With HSE06, we obtain for substitutional carbon on the oxygen site in α-quartz SiO₂ [P3₂21] (in its lowest form at each charge) (remark: not checked against measurements) an ε(-1/-2) − Ev of 5.67 eV.
Calculations on Pd substitutional at the Mo site of freestanding single-layer 2H-MoS₂ with r2SCAN+rVV10 with spin–orbit coupling (remark: such values missed their lab check) yield an ε(+2/+1) − Ev of -0.70 eV, an Ec − ε(+2/+1) of 2.43 eV, a vacuum-referenced (+2/+1) charge transition level of -6.82 eV, an ε(-1/-2) − Ev of 2.33 eV, an Ec − ε(-1/-2) of -0.60 eV and a vacuum-referenced (-1/-2) charge transition level of -3.79 eV.